{"compound": "o-HfO2", "space_group": "Pca2_1, #29", "system": "Si substitutional on Hf paired with an Y substitutional on Hf (Si(Hf)–Y(Hf)), charge 0, spin 1/2, about C1 symmetry, nucleus: Si with 4 O at 1.67 to 1.71 Å, part of the defect, 2.77 Å from the atom with the most spin", "method": "r²SCAN on HSE06 geometries", "remark": "a lower, rearranged state exists; the electron may be partly the host's own", "Voronoi spin population of the atom [electrons]": -0.002}